Task: estimate the LDA result for the ScIn₃S₆(010) surface (space group P2₁/m) (d_slab = 5.7 Å).
Answer: ionization energy 6.40 eV